Simulation summary

We ran MACE-MPA-0 (machine-learned potential) on cubic perovskite BaGeO3 (space group Pm-3m) (started as C2/m) and found that its energy of formation is -2.2 eV/atom. We ran PBE+D3(BJ) on In₃AlN₄ (space group Imm2, orthorhombic) and found that its energy of formation is 0.1 eV/atom. We ran MACE-MPA-0 (machine-learned potential) on CuMo₂ (space group P3̄m1, trigonal) and found that its energy of formation is 0.4 eV/atom. When In2Al3P4As (space group R3m) is calculated with DFT-r2SCAN, the energy of formation is -0.6 eV/atom.